Computed values

Formula, Symmetry, Case, Functional, Remark, Result
rhombohedral FeIn2AlO6, "R3, #146", at 300 K, r2SCAN+U, -, frequency below which heat is carried in 100 nm grains (50%) 88 cm-1; frequency below which heat is carried in 100 nm grains (90%) 170 cm-1
tetragonal BaMn2As2, "I4/mmm, #139", -, r2SCAN and PBEsol+U, -, static dielectric constant 22.4
monoclinic Sr2Pt(OH)8, "P21/c, #14", -, r2SCAN, -, "rms displacement at 298 K (O, a) 0.104 Å; rms displacement at 298 K (O, b) 0.107 Å; rms displacement at 298 K (O, c) 0.108 Å; rms displacement at 298 K (H, a) 0.153 Å; rms displacement at 298 K (H, b) 0.171 Å; rms displacement at 298 K (H, c) 0.167 Å"
half-Heusler YPdBi, "F-43m, #216", free carriers (electrons), HSE06 + SOC, -, Seebeck coefficient at 300 K (doping 1e+18 per cm³) -24 μV/K; Seebeck coefficient at 300 K (doping 1e+19 per cm³) -317 μV/K; Seebeck coefficient at 300 K (doping 1e+20 per cm³) -197 μV/K; Seebeck coefficient at 300 K (doping 1e+21 per cm³) -48 μV/K
YFe6Ga6, Immm, -, r2SCAN, -, rms displacement along one axis at 298 K (Y) 0.077 Å; rms displacement along one axis at 298 K (Fe) 0.066 Å; rms displacement along one axis at 298 K (Ga) 0.081 Å
monoclinic TlCrP2O7, "P21/c, #14", at 600 K, r2SCAN+U, -, frequency below which heat is carried in 100 nm grains (50%) 124 cm-1; frequency below which heat is carried in 100 nm grains (90%) 479 cm-1
monoclinic Tl2Te3, "C2/c, #15", free carriers (electrons), r2SCAN + SOC, "The undoped crystal's own electrons and holes change the coefficient by 10 μV/K or more up to 10¹⁸ per cm³ at 600 K and up to 10¹⁹ at 900 K, and the second set's often at heavier doping and lower temperature too. Those values hang on the gap, and on giving electrons and holes the same relaxation time. r2SCAN usually makes a gap too narrow. HSE06 gives these bands a gap of 0.68 eV", Seebeck coefficient at 300 K (doping 1e+18 per cm³) -394 μV/K; Seebeck coefficient at 300 K (doping 1e+19 per cm³) -206 μV/K; Seebeck coefficient at 300 K (doping 1e+20 per cm³) -90 μV/K; Seebeck coefficient at 300 K (doping 1e+21 per cm³) -34 μV/K
Mn2TiS4, Imma, at 300 K, r2SCAN, -, cubic forces at classical thermal displacements percent of harmonic 22; four phonon percent of heat carrying phonons scattering 8; tunnelling percent of conductivity 12
spinel Y2MgS4, Fd-3m, -, r2SCAN, -, static dielectric constant 11.8
trigonal Ga2Al4O9, "P-3c1, #165", -, r2SCAN, -, percent change of axes for 1 percent of volume (a) 0.32; percent change of axes for 1 percent of volume (c) 0.36
orthorhombic TaVO4, "Cmmm, #65", -, r2SCAN+U and HSE06, -, electronic permittivity 5.09; ionic permittivity 56.4; refractive index 2.26; birefringence 0.303; reflectance below the gap 0.149; electronic polarisability 9.19 Å³ per formula unit
hexagonal Sr4Ta2O9, "P63/m, #176", free carriers (electrons), HSE06 + SOC, -, highest power factor over relaxation time (300 K) 2.9 ×10¹⁰ W/(m K² s); highest power factor over relaxation time (600 K) 6.2 ×10¹⁰ W/(m K² s); highest power factor over relaxation time (900 K) 8.4 ×10¹⁰ W/(m K² s)
K3ScSi2O7, P63/mmc, -, r2SCAN, -, mean on site force constant (K) 55 N/m; mean on site force constant (Sc) 247 N/m; mean on site force constant (Si) 736 N/m; mean on site force constant (O) 282 N/m
monoclinic Tb3ONSe2, "C2/m, #12", at 300 K, r2SCAN, -, frequency below which heat is carried in 100 nm grains (50%) 70 cm-1; frequency below which heat is carried in 100 nm grains (90%) 165 cm-1
monoclinic Sr3Al2P4, "C2/c, #15", at 300 K, r2SCAN, -, frequency below which heat is carried in 100 nm grains (50%) 51 cm-1; frequency below which heat is carried in 100 nm grains (90%) 184 cm-1
Gd2CuO4, Cmce, at 600 K, r2SCAN, -, cubic forces at classical thermal displacements percent of harmonic 22; four phonon percent of heat carrying phonons scattering 20; tunnelling percent of conductivity 16